Relaxed structures from a DFT study of these cases:
- N on Si's site with added H near the interface of Si4O5N2 on Si(001)
- N on Si's site near the interface of Si4O5N2 on Si(001)

They can include metastable forms and reference structures, such as a clean host or a free molecule. Learned potentials proposed many of the starting structures, and made any amorphous part.

A periodic cell (H6N23O54Si153, net moment 1 μB), relaxed in HSE06:
236
Lattice="11.5491 0 0 0 11.5491 0 -0.5436 -0.5228 28.8671" pbc="T T T"
O 10.913 7.264 0.166
O 0.391 11.312 0.335
O 3.299 11.282 0.356
Si 10.3 11.385 0.533
Si 9.305 3.797 0.604
O 5.151 6.003 0.622
Si 4.94 11.22 0.643
Si 2.196 3.534 0.672
Si 4.574 7.512 0.684
Si 5.178 3.262 0.843
Si 9.475 7.418 1.009
Si 2.275 7.552 1.053
Si 1.842 11.314 1.149
Si 9.57 1.733 1.865
O 5.558 8.047 1.865
Si 9.557 9.543 1.994
Si 5.466 5.21 2.062
Si 1.799 5.49 2.058
Si 5.479 1.428 2.15
Si 9.383 5.491 2.247
Si 1.842 1.792 2.255
Si 5.534 9.635 2.313
Si 1.818 9.389 2.411
Si 7.574 1.655 3.301
Si 7.39 5.566 3.441
Si 7.616 9.612 3.42
Si 11.37 1.79 3.462
Si 3.651 5.529 3.536
Si 11.406 5.521 3.457
Si 11.341 9.412 3.55
Si 3.698 1.678 3.656
Si 3.691 9.53 3.767
Si 7.509 3.599 4.742
Si 7.492 7.575 4.735
Si 11.363 7.462 4.849
Si 3.703 3.644 4.928
Si 11.369 3.655 4.874
Si 3.699 7.479 4.905
Si 7.557 11.416 4.881
Si 11.397 11.375 4.86
Si 3.644 11.404 5.089
Si 1.741 3.614 6.23
Si 5.656 3.601 6.208
Si 9.413 3.682 6.19
Si 1.746 7.492 6.227
Si 5.633 7.513 6.223
Si 9.406 7.509 6.157
Si 9.477 11.417 6.221
Si 5.619 11.322 6.315
Si 1.719 11.325 6.357
Si 5.67 5.556 7.53
Si 9.442 9.457 7.527
Si 1.724 1.731 7.628
Si 5.629 1.715 7.608
Si 9.455 1.776 7.592
Si 1.73 5.56 7.559
Si 9.42 5.623 7.571
Si 1.789 9.352 7.695
Si 5.548 9.364 7.7
Si 3.703 5.427 8.793
Si 3.681 1.689 8.915
Si 11.372 5.64 8.938
Si 7.54 9.483 8.924
Si 11.353 9.485 8.914
Si 7.535 1.752 8.96
Si 11.367 1.777 8.974
Si 7.518 5.635 8.963
Si 3.657 9.275 9.244
Si 3.687 3.606 10.249
Si -0.169 -0.157 10.326
Si 3.66 -0.187 10.318
Si 7.517 -0.161 10.335
Si -0.168 3.707 10.297
Si 7.517 3.687 10.279
Si -0.057 7.61 10.276
Si 7.414 7.598 10.29
N 3.662 8.072 10.62
Si 2.078 7.73 11.511
Si 5.251 7.766 11.485
Si 1.786 3.7 11.624
Si 5.585 3.709 11.618
Si 9.438 3.667 11.611
Si 9.466 7.627 11.599
Si 1.766 -0.116 11.706
Si 5.561 -0.121 11.682
Si 9.454 -0.139 11.684
Si 5.441 5.779 12.737
Si 1.859 5.708 12.839
Si 9.475 5.653 12.814
Si 5.562 1.802 13.021
Si 9.441 1.788 13.046
Si 1.746 1.814 13.062
Si 1.829 9.51 13.073
Si 5.579 9.543 13.093
Si 9.447 9.505 13.062
Si 7.458 5.869 13.933
Si -0.156 5.54 14.145
Si 3.7 5.705 14.304
Si -0.185 1.753 14.424
Si 7.48 1.779 14.373
Si 3.673 1.852 14.435
Si -0.147 9.447 14.375
Si 3.71 9.513 14.539
Si 7.541 9.649 14.483
Si 7.295 3.949 15.213
Si -0.118 7.402 15.511
Si 7.518 7.574 15.552
Si 3.607 3.845 15.737
Si -0.184 -0.197 15.785
Si 3.725 -0.054 15.818
Si -0.252 3.698 15.753
Si 3.739 7.511 15.858
Si 7.611 0.024 16.03
Si 9.054 3.925 16.671
Si 9.479 7.107 16.741
Si 5.62 4.49 16.773
Si 5.783 6.835 16.932
Si 1.693 6.91 16.91
Si 1.736 0.227 17.013
H 1.707 1.726 17.009
Si 1.696 4.411 17.042
Si 5.572 -0.004 17.295
N 9.289 5.461 17.392
Si 9.675 -0.005 17.457
O 8.29 2.793 17.673
O 1.389 7.867 18.216
O 5.367 10.154 18.2
O 6.058 3.981 18.307
N 5.64 1.389 18.394
N 9.748 7.669 18.378
O 9.46 10.264 18.431
O 10.231 1.143 18.525
Si 6.913 2.622 18.548
O 1.957 3.738 18.525
O 6.303 7.01 18.483
Si 9.697 6.046 18.926
Si 1.847 -0.019 19.346
O 11.128 5.499 19.449
Si 9.38 8.97 19.395
O 3.424 8.706 19.549
Si 4.431 9.981 19.54
N 3.563 -0.063 19.591
Si 1.819 8.404 19.672
Si 4.538 1.367 19.762
N 1.044 1.516 19.933
Si 7.144 7.094 19.869
Si 10.87 1.34 20.025
O 7.446 2.306 20.035
Si 1.915 3.071 20.008
N 7.801 8.696 20.008
N 1.199 10.02 20.038
N 8.492 5.96 20.113
N 3.475 2.554 20.553
O 1.364 7.136 20.666
O 10.383 9.05 20.72
O 7.561 -0.288 20.825
Si 0.445 5.742 20.804
O 5.411 9.742 20.801
O 10.621 0.009 20.895
O 10.163 2.506 20.906
O 1.321 4.331 20.947
H 6.142 6.863 20.913
Si 7.011 9.761 21.073
Si 7.058 1.214 21.192
Si -0.092 10.208 21.162
N 5.379 1.216 21.299
Si 9.021 5.674 21.719
N 10.755 5.904 22.024
H 2.927 0.527 22.06
Si 3.89 1.631 22.05
O 8.652 4.178 22.203
Si 9.259 2.689 22.262
O 7.98 1.698 22.423
O 8.088 6.704 22.55
O 7.293 9.267 22.602
O 0.538 10.366 22.659
Si 7.215 7.815 23.319
O 5.631 7.42 23.377
O 3.97 2.033 23.631
O 10.143 2.437 23.582
H 1.254 4.735 23.726
Si 10.954 6.166 23.721
O 10.796 7.744 24.094
Si 1.003 10.883 24.153
H 7.071 4.373 24.349
N 0.842 5.445 24.315
O 2.503 -0.053 24.35
O 9.632 5.541 24.443
O 3.228 8.067 24.351
O 0.035 0.537 24.613
Si 4.708 7.494 24.704
Si 3.587 1.035 24.902
N 7.819 7.744 24.922
Si 10.473 1.65 24.952
N 0.883 9.477 25.122
N 7.112 4.942 25.18
Si 8.379 6.087 25.315
O 4.9 0.245 25.427
O 4.613 6.011 25.387
Si 10.912 8.748 25.366
Si 2.192 8.48 25.549
O 9.786 9.895 25.479
O 9.206 0.897 25.624
N 5.37 8.6 25.844
O 10.996 2.753 25.999
Si 1.337 5.526 25.969
N 7.264 10.539 26.05
O 3.047 1.955 26.118
Si 7.05 8.818 26.05
Si 5.742 5.13 26.185
O 1.797 7.055 26.214
Si 8.893 10.999 26.278
O 2.472 4.456 26.402
Si 5.911 -0.103 26.666
O 10.902 7.898 26.736
O 2.95 9.345 26.67
N 5.101 3.664 26.819
N 8.875 6.157 26.937
Si 3.404 3.277 27.021
N -0.007 5.229 27.012
Si 4.442 9.075 27.195
O 6.455 1.278 27.315
Si -0.409 3.591 27.366
O 6.306 6.011 27.437
Si 10.462 6.496 27.429
O 7.451 8.363 27.562
N 5.083 10.516 27.897
O 9.216 10.997 27.872
Si 6.067 2.729 27.954
Si 7.636 6.781 27.952
O 0.708 2.822 28.231
O 9.874 3.56 28.337
O 4.364 7.873 28.255
O 7.425 3.382 28.534
H 1.215 7.257 28.562
N 3.182 2.966 28.735

A periodic cell (H6N23O54Si153, charge -1), relaxed in HSE06:
236
Lattice="11.5491 0 0 0 11.5491 0 -0.5436 -0.5228 28.8671" pbc="T T T"
O 10.911 7.261 0.164
O 0.392 11.296 0.331
O 3.297 11.267 0.353
Si 10.3 11.371 0.537
Si 9.306 3.785 0.607
O 5.149 5.994 0.623
Si 2.195 3.527 0.68
Si 4.572 7.503 0.687
Si 4.938 11.212 0.652
Si 5.176 3.256 0.852
Si 9.475 7.41 1.018
Si 2.275 7.542 1.064
Si 1.841 11.302 1.152
Si 9.567 1.716 1.86
O 5.57 8.043 1.851
Si 9.557 9.533 2.005
Si 5.464 5.205 2.069
Si 1.801 5.479 2.068
Si 5.477 1.419 2.153
Si 1.84 1.78 2.256
Si 9.382 5.479 2.251
Si 5.535 9.626 2.321
Si 1.818 9.38 2.42
Si 7.577 1.644 3.301
Si 7.391 5.553 3.447
Si 7.615 9.597 3.433
Si 11.364 1.775 3.461
Si 3.652 5.518 3.548
Si 11.404 5.508 3.464
Si 11.343 9.396 3.561
Si 3.696 1.668 3.661
Si 3.693 9.512 3.775
Si 7.504 3.584 4.746
Si 7.484 7.56 4.75
Si 3.703 3.629 4.937
Si 11.369 3.637 4.875
Si 11.371 7.446 4.863
Si 3.7 7.468 4.923
Si 7.556 11.407 4.887
Si 11.399 11.362 4.865
Si 3.646 11.391 5.092
Si 1.734 3.609 6.232
Si 5.659 3.601 6.215
Si 9.412 3.676 6.189
Si 5.633 7.476 6.248
Si 9.407 7.496 6.161
Si 9.478 11.41 6.226
Si 1.748 7.451 6.252
Si 5.618 11.308 6.324
Si 1.722 11.306 6.365
Si 9.444 9.447 7.53
Si 1.731 1.72 7.622
Si 5.624 1.709 7.606
Si 9.455 1.772 7.595
Si 1.804 5.519 7.59
Si 5.595 5.523 7.567
Si 9.42 5.613 7.58
Si 1.801 9.33 7.702
Si 5.54 9.345 7.706
Si 3.681 1.714 8.923
Si -0.149 5.635 8.914
Si 7.493 5.632 8.942
Si 3.701 5.673 8.949
Si 7.537 9.478 8.924
Si 11.359 9.478 8.914
Si 7.531 1.755 8.958
Si 11.374 1.778 8.971
Si 3.661 9.284 9.264
Si 3.686 3.678 10.17
Si -0.165 -0.157 10.322
Si 3.661 -0.171 10.306
Si 7.515 -0.16 10.331
Si -0.158 3.713 10.292
Si 7.511 3.695 10.275
Si -0.042 7.599 10.272
Si 7.405 7.591 10.287
N 3.665 8.223 10.737
Si 2.082 7.748 11.524
Si 5.253 7.793 11.5
Si 1.815 3.706 11.595
Si 5.558 3.716 11.588
Si 9.439 3.67 11.597
Si 9.469 7.625 11.585
Si 1.771 -0.111 11.702
Si 5.558 -0.114 11.678
Si 9.456 -0.138 11.678
Si 5.441 5.786 12.718
Si 1.865 5.712 12.823
Si 9.477 5.654 12.806
Si 1.749 1.828 13.043
Si 5.561 1.817 13.003
Si 9.442 1.793 13.036
Si 1.82 9.521 13.078
Si 9.448 9.505 13.054
Si 5.588 9.559 13.099
Si 7.456 5.869 13.92
Si -0.149 5.545 14.132
Si 3.704 5.709 14.292
Si -0.181 1.763 14.411
Si 7.477 1.787 14.36
Si 3.674 1.857 14.422
Si -0.151 9.458 14.377
Si 3.709 9.521 14.534
Si 7.546 9.658 14.482
Si 7.298 3.954 15.207
Si -0.116 7.406 15.503
Si 7.52 7.577 15.541
Si -0.25 3.705 15.743
Si 3.61 3.849 15.727
Si -0.189 -0.183 15.782
Si 3.725 -0.046 15.811
Si 3.741 7.517 15.848
Si 7.613 0.032 16.023
Si 9.057 3.929 16.664
Si 9.481 7.11 16.731
Si 5.621 4.494 16.765
Si 5.784 6.839 16.921
Si 1.696 6.913 16.899
Si 1.735 0.236 17.004
H 1.706 1.734 17.018
Si 1.699 4.414 17.032
Si 5.572 0.003 17.286
N 9.289 5.466 17.39
Si 9.672 0.006 17.452
O 8.294 2.801 17.676
O 1.392 7.866 18.214
O 5.368 10.163 18.2
O 6.058 3.987 18.305
N 5.642 1.394 18.393
N 9.747 7.674 18.373
O 9.463 10.274 18.431
O 10.227 1.15 18.532
Si 6.915 2.629 18.543
O 1.958 3.746 18.524
O 6.304 7.015 18.478
Si 9.697 6.052 18.919
Si 1.846 -0.014 19.335
O 11.127 5.505 19.448
Si 9.381 8.976 19.387
Si 4.432 9.988 19.535
N 3.562 -0.058 19.592
O 3.425 8.712 19.55
Si 1.82 8.407 19.665
Si 4.538 1.371 19.756
N 1.045 1.522 19.933
Si 7.146 7.099 19.86
Si 10.871 1.344 20.025
O 7.445 2.31 20.033
Si 1.915 3.077 20.002
N 7.803 8.701 20.005
N 1.199 10.024 20.033
N 8.494 5.966 20.109
N 3.474 2.558 20.553
O 1.363 7.142 20.666
O 10.382 9.055 20.716
O 7.562 -0.285 20.829
Si 0.446 5.747 20.8
O 5.41 9.747 20.799
O 10.625 0.014 20.9
O 10.165 2.509 20.912
O 1.321 4.337 20.946
H 6.147 6.869 20.908
Si 7.011 9.763 21.07
Si 7.056 1.218 21.188
Si -0.09 10.211 21.156
N 5.378 1.219 21.296
Si 9.021 5.678 21.714
Si 3.888 1.631 22.046
N 10.755 5.905 22.023
H 2.924 0.528 22.057
O 8.652 4.182 22.201
Si 9.256 2.692 22.263
O 7.976 1.703 22.422
O 8.088 6.705 22.549
O 7.289 9.266 22.6
O 0.541 10.362 22.656
Si 7.213 7.814 23.317
O 5.629 7.418 23.377
O 3.969 2.029 23.629
O 10.135 2.437 23.587
H 1.257 4.739 23.721
Si 10.952 6.163 23.72
O 10.796 7.741 24.09
Si 1.001 10.881 24.149
O 2.5 -0.053 24.348
H 7.07 4.371 24.346
N 0.84 5.441 24.315
O 3.227 8.06 24.349
O 9.63 5.54 24.442
O 0.031 0.534 24.607
Si 4.707 7.489 24.706
Si 3.586 1.033 24.902
N 7.816 7.742 24.921
Si 10.47 1.646 24.954
N 0.882 9.475 25.119
N 7.111 4.939 25.179
Si 8.377 6.085 25.316
O 4.897 0.239 25.427
O 4.613 6.004 25.385
Si 10.91 8.744 25.364
Si 2.191 8.476 25.547
O 9.784 9.891 25.472
O 9.205 0.89 25.626
N 5.366 8.595 25.845
O 10.997 2.746 26.001
Si 1.335 5.521 25.97
N 7.261 10.534 26.049
O 3.046 1.954 26.115
Si 7.046 8.813 26.052
Si 5.741 5.123 26.187
O 1.795 7.051 26.21
Si 8.892 10.991 26.281
O 2.472 4.452 26.401
Si 5.906 -0.11 26.671
O 10.901 7.893 26.731
O 2.949 9.344 26.664
N 5.1 3.659 26.82
N 8.873 6.155 26.936
Si 3.403 3.273 27.027
N -0.01 5.224 27.009
Si 4.438 9.068 27.199
O 6.449 1.272 27.314
Si -0.409 3.585 27.37
O 6.307 6.007 27.435
Si 10.461 6.492 27.431
O 7.449 8.357 27.562
N 5.081 10.506 27.899
O 9.219 10.979 27.869
Si 6.064 2.723 27.962
Si 7.637 6.776 27.958
O 0.711 2.82 28.23
O 4.351 7.857 28.245
O 9.872 3.555 28.335
O 7.428 3.373 28.529
H 1.219 7.243 28.569
N 3.181 2.959 28.737

A periodic cell (H6N23O54Si153, net moment 1 μB), relaxed in HSE06:
236
Lattice="11.5491 0 0 0 11.5491 0 -0.5436 -0.5228 28.8671" pbc="T T T"
O 10.913 7.277 0.172
O 3.295 11.319 0.363
O 0.387 11.358 0.355
Si 9.306 3.821 0.605
O 5.148 6.025 0.629
Si 4.937 11.245 0.649
Si 10.295 11.423 0.554
Si 2.195 3.556 0.674
Si 4.574 7.536 0.69
Si 5.175 3.283 0.846
Si 9.476 7.442 1.016
Si 2.275 7.579 1.058
Si 1.842 11.35 1.163
Si 9.571 1.783 1.899
O 5.557 8.073 1.87
Si 9.557 9.571 1.998
Si 5.463 5.232 2.067
Si 1.801 5.515 2.06
Si 5.476 1.457 2.164
Si 1.848 1.828 2.271
Si 9.384 5.511 2.252
Si 5.532 9.662 2.315
Si 1.817 9.417 2.413
Si 7.56 1.715 3.332
Si 7.389 5.594 3.444
Si 7.613 9.648 3.421
Si 11.386 1.847 3.492
Si 11.408 5.548 3.46
Si 3.649 5.557 3.542
Si 11.343 9.449 3.554
Si 3.701 1.721 3.676
Si 3.689 9.56 3.769
Si 7.494 7.603 4.728
Si 7.474 3.662 4.797
Si 11.359 7.489 4.841
Si 11.399 3.715 4.923
Si 3.699 7.51 4.907
Si 11.396 11.417 4.859
Si 7.561 11.457 4.879
Si 3.701 3.689 4.956
Si 3.644 11.436 5.09
Si 9.478 -0.112 6.222
Si 9.413 3.7 6.193
Si 1.736 7.526 6.218
Si 9.405 7.526 6.152
Si 5.641 7.551 6.216
Si 1.778 3.706 6.312
Si 5.611 3.703 6.297
Si 5.625 11.384 6.303
Si 1.715 11.381 6.351
Si 9.447 9.47 7.521
Si 1.734 1.773 7.644
Si 5.617 1.762 7.623
Si 9.454 1.79 7.594
Si 9.412 5.631 7.558
Si 1.781 5.675 7.665
Si 5.594 5.681 7.652
Si 1.776 9.395 7.655
Si 5.573 9.416 7.653
Si 3.68 1.747 8.946
Si 11.348 5.641 8.935
Si 7.544 9.481 8.918
Si 11.357 9.478 8.91
Si 7.534 1.759 8.959
Si 11.367 1.78 8.975
Si 7.529 5.641 8.964
Si 3.678 5.872 9.108
Si 3.673 9.222 9.116
Si -0.169 -0.166 10.315
Si 7.522 -0.165 10.323
Si -0.17 3.704 10.299
Si 3.683 3.739 10.266
Si 7.516 3.688 10.28
Si -0.109 7.59 10.268
N 3.668 7.611 10.26
Si 7.459 7.588 10.283
Si 3.665 11.311 10.296
Si 2.001 7.571 11.438
Si 5.312 7.653 11.392
Si 1.779 3.662 11.634
Si 5.589 3.684 11.626
Si 9.437 3.653 11.611
Si 9.463 7.615 11.608
Si 1.773 -0.167 11.684
Si 5.561 -0.16 11.661
Si 9.457 -0.155 11.677
Si 5.469 5.742 12.749
Si 9.475 5.633 12.817
Si 1.815 5.648 12.865
Si 1.75 1.76 13.049
Si 5.559 1.76 13.007
Si 9.442 1.767 13.04
Si 1.861 9.417 12.988
Si 5.558 9.467 13.014
Si 9.45 9.488 13.055
Si 7.47 5.835 13.95
Si -0.178 5.494 14.172
Si 3.694 5.679 14.283
Si -0.119 9.397 14.33
Si -0.182 1.717 14.417
Si 7.477 1.745 14.361
Si 3.673 1.817 14.424
Si 7.524 9.605 14.448
Si 3.714 9.458 14.494
Si 7.299 3.909 15.214
Si -0.119 7.374 15.505
Si 7.521 7.55 15.553
Si 3.605 3.817 15.719
Si -0.169 -0.246 15.759
Si 3.732 -0.104 15.787
Si -0.259 3.652 15.765
Si 3.739 7.476 15.843
Si 7.608 -0.019 16.008
Si 9.054 3.892 16.678
Si 9.481 7.084 16.742
Si 5.617 4.461 16.762
Si 5.783 6.807 16.926
Si 1.693 6.883 16.901
Si 1.746 0.183 16.994
H 1.73 1.683 16.987
Si 1.696 4.382 17.033
Si 5.572 -0.038 17.282
Si 9.683 -0.044 17.436
N 9.286 5.435 17.39
O 8.287 2.763 17.679
O 1.393 7.84 18.209
O 5.36 10.123 18.19
O 6.046 3.95 18.297
N 5.638 1.354 18.385
N 9.751 7.641 18.38
O 9.465 10.235 18.421
O 10.237 1.11 18.503
Si 6.905 2.594 18.543
O 1.962 3.715 18.518
O 6.298 6.984 18.479
Si 9.691 6.019 18.926
Si 1.845 -0.046 19.333
Si 9.383 8.946 19.392
O 11.12 5.468 19.453
O 3.422 8.679 19.548
Si 4.429 9.954 19.533
N 3.56 -0.09 19.585
Si 1.817 8.378 19.666
Si 4.536 1.338 19.756
N 1.042 1.492 19.916
Si 7.14 7.075 19.865
Si 10.868 1.316 20.007
O 7.432 2.292 20.034
Si 1.913 3.047 20
N 7.801 8.677 20
N 1.196 9.994 20.031
N 8.486 5.942 20.114
N 3.473 2.529 20.545
O 1.36 7.111 20.659
O 10.381 9.031 20.721
O 7.56 -0.304 20.815
Si 0.441 5.718 20.803
O 5.412 9.721 20.793
O 10.618 -0.012 20.881
O 10.157 2.481 20.89
O 1.316 4.306 20.942
H 6.138 6.851 20.911
Si 7.012 9.745 21.063
Si 7.054 1.195 21.189
Si -0.092 10.191 21.157
N 5.374 1.19 21.296
Si 9.017 5.661 21.721
Si 3.887 1.613 22.045
N 10.752 5.896 22.026
H 2.922 0.511 22.06
O 8.655 4.162 22.198
Si 9.26 2.671 22.251
O 7.981 1.68 22.417
O 8.083 6.69 22.554
O 7.299 9.257 22.593
O 0.54 10.364 22.654
Si 7.216 7.811 23.319
O 5.631 7.424 23.382
O 3.967 2.029 23.623
O 10.147 2.429 23.572
H 1.244 4.737 23.735
Si 10.95 6.172 23.722
O 10.788 7.75 24.097
Si 1.004 10.885 24.148
N 0.841 5.457 24.318
O 2.504 -0.051 24.353
H 7.07 4.382 24.357
O 9.631 5.545 24.448
O 3.229 8.079 24.356
O 0.037 0.539 24.611
Si 4.71 7.507 24.71
Si 3.587 1.04 24.901
Si 10.478 1.654 24.949
N 7.82 7.752 24.924
N 0.882 9.481 25.121
N 7.112 4.953 25.189
Si 8.38 6.095 25.321
O 4.903 0.255 25.428
O 4.613 6.026 25.398
Si 10.91 8.754 25.37
O 9.787 9.903 25.502
O 9.213 0.907 25.63
Si 2.193 8.489 25.553
N 5.372 8.617 25.846
O 11.004 2.762 25.992
Si 1.336 5.536 25.971
O 3.051 1.965 26.115
Si 7.053 8.832 26.05
N 7.267 10.554 26.058
Si 5.742 5.144 26.193
O 1.801 7.063 26.219
Si 8.896 11.014 26.294
O 2.471 4.464 26.399
Si 5.912 -0.087 26.671
O 10.907 7.903 26.739
O 2.949 9.357 26.673
N 5.1 3.678 26.823
N 8.876 6.167 26.943
Si 3.404 3.288 27.02
N -0.006 5.237 27.016
Si 4.443 9.093 27.198
O 6.455 1.295 27.318
Si -0.409 3.597 27.364
O 6.308 6.024 27.445
Si 10.464 6.504 27.435
O 7.455 8.377 27.562
N 5.08 10.536 27.902
O 9.212 11.03 27.89
Si 6.066 2.745 27.959
Si 7.639 6.796 27.956
O 0.705 2.832 28.236
O 9.869 3.566 28.329
O 4.368 7.891 28.258
O 7.422 3.401 28.542
H 1.215 7.282 28.566
N 3.18 2.983 28.736

A periodic cell (H7N23O54Si153, charge -2), relaxed in r2SCAN:
237
Lattice="11.5491 0 0 0 11.5491 0 -0.5436 -0.5228 28.8671" pbc="T T T"
O 10.927 7.284 0.156
O 0.425 11.308 0.281
O 3.321 11.283 0.321
Si 10.33 11.382 0.503
Si 9.324 3.809 0.58
O 5.158 6.003 0.593
Si 4.962 11.232 0.645
Si 2.202 3.54 0.668
Si 4.583 7.515 0.659
Si 5.199 3.264 0.844
Si 9.49 7.428 1.021
Si 2.288 7.565 1.036
Si 1.864 11.318 1.126
Si 9.594 1.737 1.803
O 5.595 8.059 1.811
Si 5.483 5.219 2.049
Si 1.809 5.5 2.041
Si 9.58 9.556 1.987
Si 5.498 1.434 2.147
Si 1.853 1.795 2.235
Si 9.402 5.488 2.233
Si 5.559 9.639 2.301
Si 1.837 9.401 2.4
Si 7.618 1.69 3.247
Si 11.379 1.788 3.431
Si 11.421 5.523 3.448
Si 7.412 5.573 3.422
Si 7.637 9.622 3.411
Si 3.666 5.536 3.527
Si 11.365 9.413 3.548
Si 3.704 1.696 3.649
Si 3.713 9.53 3.757
Si 7.507 3.606 4.726
Si 7.515 7.573 4.723
Si 7.621 -0.08 4.821
Si 11.386 3.644 4.849
Si 3.708 3.657 4.934
Si 3.716 7.485 4.909
Si 11.397 7.46 4.85
Si 11.437 11.384 4.851
Si 3.668 11.414 5.072
Si 9.432 7.505 6.149
Si 1.733 3.637 6.232
Si 5.668 3.666 6.216
Si 9.423 3.671 6.154
Si 5.666 7.52 6.211
Si 5.696 11.421 6.22
Si 9.514 11.417 6.206
Si 1.766 7.475 6.251
Si 1.75 11.311 6.368
Si 9.423 5.596 7.541
Si 5.676 9.479 7.533
Si 9.506 9.456 7.524
Si 1.736 1.74 7.614
Si 5.621 1.764 7.594
Si 9.458 1.775 7.578
Si 1.808 5.547 7.605
Si 5.591 5.588 7.576
Si 1.891 9.339 7.72
Si 3.674 1.797 8.934
Si 7.531 1.758 8.947
Si 7.518 5.624 8.925
Si 11.373 5.605 8.908
Si -0.129 9.446 8.922
Si 7.59 9.478 8.898
Si 11.371 1.76 8.962
Si 3.693 5.772 8.97
Si 3.916 9.453 9.112
Si 3.659 3.757 10.182
Si -0.169 -0.181 10.315
Si 7.516 -0.164 10.317
Si 3.674 -0.101 10.279
Si -0.189 3.686 10.295
Si 7.49 3.693 10.272
Si 11.332 7.55 10.281
Si 7.539 7.569 10.267
N 4.402 8.489 10.369
H 2.785 7.292 10.908
Si 5.515 7.872 11.417
Si 1.769 3.659 11.615
Si 5.537 3.743 11.598
Si 9.409 3.652 11.607
Si 9.434 7.603 11.624
Si 1.776 -0.179 11.675
Si 9.448 -0.152 11.677
Si 5.558 -0.11 11.674
Si 1.589 7.481 11.762
Si 5.385 5.842 12.677
Si 9.401 5.62 12.846
Si 1.734 1.754 13.041
Si 5.556 1.819 12.996
Si 9.422 1.772 13.049
Si 1.635 5.528 13.025
Si 1.8 9.452 13.069
Si 9.435 9.501 13.073
Si 5.641 9.564 13.11
Si 7.37 5.849 13.944
Si 11.229 5.413 14.291
Si 3.639 5.693 14.271
Si -0.202 1.72 14.43
Si 3.664 1.829 14.418
Si 7.457 1.78 14.379
Si -0.158 9.434 14.388
Si 3.718 9.471 14.503
Si 7.55 9.669 14.528
Si 7.276 3.937 15.244
Si -0.156 7.375 15.518
Si 7.492 7.571 15.563
Si 3.587 3.828 15.724
Si -0.211 -0.227 15.807
Si 3.72 -0.09 15.797
Si 11.233 3.602 15.855
Si 3.707 7.489 15.852
Si 7.611 0.03 16.056
Si 9.02 3.895 16.716
Si 5.585 4.472 16.792
Si 9.452 7.105 16.754
Si 5.752 6.82 16.934
Si 1.661 6.89 16.907
Si 1.731 0.191 17.008
Si 1.676 4.38 17.047
H 1.711 1.689 17.052
Si 5.561 -0.025 17.296
N 9.261 5.451 17.407
Si 9.652 -0.01 17.473
O 8.255 2.789 17.746
O 1.349 7.848 18.226
O 5.353 10.134 18.22
O 6.004 3.975 18.348
N 5.62 1.362 18.426
N 9.741 7.656 18.406
O 10.21 1.143 18.546
O 1.971 3.73 18.547
O 6.261 6.994 18.504
O 9.449 10.267 18.477
Si 6.868 2.62 18.587
Si 9.682 6.028 18.932
Si 1.825 -0.042 19.34
Si 9.363 8.956 19.414
O 11.114 5.465 19.453
N 3.538 -0.092 19.625
O 3.397 8.681 19.565
Si 4.411 9.955 19.551
Si 1.788 8.385 19.674
Si 4.518 1.333 19.785
N 1.029 1.501 19.95
Si 7.119 7.072 19.874
Si 10.853 1.337 20.035
Si 1.906 3.052 20.019
N 7.779 8.675 20.02
N 1.165 10.001 20.045
O 7.392 2.324 20.089
N 8.472 5.935 20.12
N 3.465 2.538 20.575
O 1.341 7.116 20.68
O 7.542 -0.296 20.817
Si 0.43 5.715 20.806
O 10.349 9.041 20.762
O 5.389 9.715 20.821
O 10.596 0.012 20.923
O 10.138 2.517 20.903
H 6.135 6.837 20.933
O 1.309 4.308 20.969
Si 6.994 9.749 21.074
Si 7.032 1.198 21.22
Si -0.117 10.204 21.173
N 5.353 1.171 21.339
Si 9.004 5.656 21.721
N 10.739 5.872 22.026
H 2.882 0.535 22.09
Si 3.866 1.62 22.071
O 8.613 4.168 22.229
Si 9.239 2.682 22.264
O 7.977 1.669 22.447
O 8.097 6.703 22.561
O 7.296 9.275 22.611
O 0.534 10.37 22.666
Si 7.225 7.819 23.324
O 5.641 7.416 23.375
O 3.949 2.044 23.648
O 10.155 2.446 23.568
H 1.26 4.73 23.722
Si 10.957 6.157 23.714
O 10.803 7.744 24.061
Si 1.008 10.888 24.155
H 7.074 4.385 24.335
N 0.859 5.454 24.304
O 3.232 8.08 24.336
O 2.517 -0.069 24.368
O 9.646 5.535 24.46
O 0.056 0.556 24.615
Si 4.711 7.502 24.699
Si 3.587 1.036 24.918
Si 10.486 1.667 24.943
N 7.835 7.748 24.924
N 0.882 9.48 25.118
N 7.112 4.949 25.173
Si 8.385 6.085 25.324
Si 10.909 8.751 25.335
O 4.918 0.26 25.421
O 4.606 6.017 25.383
O 9.792 9.913 25.412
Si 2.2 8.497 25.541
O 9.215 0.914 25.608
N 5.378 8.611 25.828
O 11.013 2.782 25.973
Si 1.353 5.539 25.962
Si 7.059 8.824 26.047
N 7.276 10.546 26.026
O 3.037 1.948 26.134
Si 5.74 5.134 26.182
O 1.812 7.07 26.206
Si 8.907 11.003 26.246
O 2.485 4.461 26.388
O 2.962 9.379 26.646
Si 5.932 -0.092 26.663
O 10.886 7.908 26.709
N 5.106 3.663 26.803
N 8.875 6.156 26.945
Si 3.409 3.28 27.027
N 0.008 5.249 26.999
Si 4.451 9.091 27.184
O 6.489 1.289 27.3
Si -0.386 3.608 27.352
O 6.306 6.026 27.424
Si 10.466 6.506 27.425
O 7.457 8.372 27.56
O 9.251 10.971 27.828
N 5.106 10.523 27.885
Si 6.083 2.738 27.951
Si 7.638 6.787 27.967
O 0.735 2.828 28.198
O 4.357 7.861 28.207
O 9.889 3.587 28.305
O 7.447 3.416 28.491
H 1.231 7.284 28.543
N 3.196 2.971 28.733
